Calculated properties

According to transition-state theory on HSE06-D3(BJ)//r2SCAN+rVV10, the reaction C4H10O3P* + H2 → BuPO3H2 + H* at a full inhibitor layer of butylphosphonic acid (bound by BuPO3H2 + OH* → PC4H10O3* + H2O; 3.3 per nm²) on non-crystalline HfO2 with 6.7 surface OH groups per square nanometer (in-plane cell area 1.19 nm², pressure of the gas 10 Pa) (remark: r2SCAN+rVV10 missed its lab check on layers' densities and losses; one patch of a glass that a learned potential made; the loss may only thin the layer) has a log10(net TOF / s⁻¹) at 150 °C, without competing reactions of -34.2, a log10(net TOF / s⁻¹) at 250 °C, without competing reactions of -25.6, a log10(net TOF / s⁻¹) at 350 °C, without competing reactions of -19.8 and a log10(net TOF / s⁻¹) at 450 °C, without competing reactions of -15.7.
According to HSE06 + one-dimensional multiphonon theory, Cr on Ga's site in β-Ga2O3 (C2/m) (on the Ga site with 4 O neighbours at a mean 1.84 Å, net spin 1 μB at charge +2 and 2 μB at charge +1, in a metastable form at charge +1) (remark: the host also self-traps holes; the repulsion is overstated; such values missed their lab check badly, and real capture can be far faster) has a hole capture cross-section σp at 300 K via direct multiphonon emission, defect charge q = +1 before capture of 3.4e-21 cm², a hole capture cross-section σp at 150 K via direct multiphonon emission, defect charge q = +1 before capture of 1.3e-22 cm², a hole capture cross-section σp at 450 K via direct multiphonon emission, defect charge q = +1 before capture of 1.4e-20 cm², a direct multiphonon hole capture coefficient at 300 K for the defect in charge state +1 of 2e-14 cm³/s and an Ea of the hole-capture cross-section σp(T) around 300 K (initial charge state q = +1) of 0.10 eV.
At the r²SCAN level, a N–H defect pair (N(Se)–H(i)) in 2H-tungsten diselenide (2H polytype, at the measured lattice, charge 0, atom: N with 1 H at 1.02 Å and 3 W at 2.10 Å, part of the defect) shows a net Bader charge on N in the ground state of -1.38 e.
According to PBE0-D3(BJ)//ωB97M-V, the gas-phase reaction Mo(NMe2)4 + HF → MoF(NMe2)3 + HNMe2 (remark: not checked against measurements; the saddle lies below the separated products; the reactants first form a complex; a lower saddle may have been missed; the barrier from the reactants' complex may be much higher) has a one-step activation enthalpy at 298 K relative to the separated reactants of -44.0 kJ mol⁻¹.
At the ωB97X-D3(BJ) level, gaseous ZnMe(NEtMe) (name: (ethylmethylamido)(methyl)zinc) shows a net atomic charge of zinc in the Hirshfeld scheme of 0.49 e, a Hirshfeld charge on the CH₃ ligand of -0.22 e and a Hirshfeld partial charge on the ethylmethylamino group of -0.27 e.
At the ωB97M-V//PBE0-D3(BJ) level, the gas-phase reaction PH2(OiPr) → PH2(OH) + propene (remark: not checked against measurements) shows an enthalpy of activation at 298 K (one step) of 245.3 kJ mol⁻¹, a one-step activation free energy at 298 K and 1 bar of 242 kJ mol⁻¹, a one-step activation free energy at 500 K and 1 bar of 240 kJ mol⁻¹ and a one-step activation free energy at 700 K and 1 bar of 237 kJ mol⁻¹.
According to r2SCAN+rVV10, wurtzite GaN alloyed with Zn and Hf at 4.17% and 4.17% of the cation sites, respectively (cell relaxed to zero stress, single Ga44Zn2Hf2N48 SQS, all units switched together via the layered hexagonal phase) (remark: not checked against measurements) has a ΔEsw (switching barrier) of 429.3 meV per formula unit, an energy of the polarization-reversed state with respect to the starting state, for a fixed dopant arrangement of 1.2 meV per formula unit and a half the switched polarization along c of 131.8 μC cm⁻².
According to PW6B95-D3(BJ)//ωB97X-D3(BJ), AlH(CH3)2 + SiH2Cl2 → Al(CH3)2Cl + SiH3Cl (gas-phase ligand exchange) (remark: not checked against measurements) has a ΔH_rxn at 298 K of -78.7 kJ mol⁻¹.
According to r2SCAN+rVV10, H2 adsorbed on amorphous Si3N4 with 4.3 NH2 and 4.3 NH per nm², carrying the product of Mo(cht)(CO)3 → Mo(cht)(CO)2* + CO (1.16 nm² cell) (remark: one patch of a glass that a learned potential made; the slab has a lower form) has a Δμ per cell on adsorption (positive for positive end outward) of 0.00 e Å, a ZPE correction to the adsorption energy of 0.06 eV and a harmonic adsorption entropy at 250 °C and 1 bar of -78 J/(mol K).
According to HSE06 ΔSCF on r2SCAN+rVV10 geometries, a Cl atom (in Cl3Hf; bonded to Hf; accepting an H bond from O; Cl-Hf 2.40 Å; one of 2 alike) of the adsorbed product of the step O-H* + HfCl4 → O-HfCl3* + HCl on (0001)-oriented α-Al2O3 with its surface hydroxylated to 15.3 bridging OH per nm² (adsorption density 0.73 nm⁻²) (remark: not checked against measurements; the product may have lower forms) has a Cl 2p3/2 XPS chemical shift referenced to the Cl atom bonded to Hf in the free HfCl4 molecule of -3.29 eV.
According to r2SCAN+rVV10//rev-vdW-DF2, the dissociation of adsorbed CH2CH2OH into adsorbed CH2CHOH and H on W(110) (remark: the same calculation in rev-vdW-DF2 missed its lab check) has an energy barrier for the surface reaction from the adsorbed initial state of 0.26 eV.
At the LAK on r2SCAN geometries level, a Ga atom (bonded to 5 O; 2.62 Å from the defect) at interstitial H (charge -1; as a hydroxyl; nearest metals Ga at 2.5 Å, Ga at 2.6 Å, Ga at 2.6 Å, Ga at 2.6 Å and In at 2.6 Å) in amorphous In-Ga-Zn oxide (In:Ga:Zn = 1:2:1) (remark: such values missed their lab check; a learned potential made the glass; metals trap two of the electrons, and in HSE06 such forms are almost never as stable as charge +1) shows a quadrupole interaction constant C_Q of the ⁷¹Ga nucleus of 19.5 MHz.
At the optB86b-vdW on r2SCAN geometries level, an Al dopant on a N site (AlN) in tetragonal N3Ta4 (I4/mmm, No. 139) (ordered phase, most stable inequivalent site, chemical-potential limits set by the elemental phases or by vacancies forming spontaneously, no other compounds considered) (remark: not checked against measurements) shows a solution energy of Al under Ta-rich conditions, relative to bulk Al of 5.50 eV and a solution energy of Al under N-rich conditions, relative to bulk Al of 6.56 eV.
According to ωB97X-D3(BJ), WCl5 + SiH2Cl2 → WHCl4 + SiHCl3 (gas-phase ligand exchange) has a ΔrS(298 K, 1 bar) of 16.3 J/(mol K) and a ΔZPE of reaction of 1.0 kJ mol⁻¹.
According to r2SCAN+rVV10, a 4-atom Ti cluster on the bare AlN(10-10) surface (minimum-energy piled-up or vertical arrangement) has a shortest Ti-Ti distance in the cluster of 2.52 Å, a nearest-neighbor distance to a surface N atom of 2.13 Å, a ms of the cluster (Hirshfeld, net) of 3.9 μB and a cluster–substrate binding energy excluding the relaxation of the detached cluster (positive = bound) of 7.80 eV.
According to PBE0-D3(BJ)/SMD//B3LYP-D4 with no outer waters and a literature proton hydration energy, the aqueous half-reaction [Co(NH3)4(H2O)2]³⁺ + e⁻ ⇌ [Co(NH3)4(H2O)2]²⁺ (remark: the same calculation in ωB97M-V/SMD missed its lab check; the method's mean absolute error on like measurements is 0.38 V) has a standard reduction potential E° versus the standard hydrogen electrode of 1.27 V.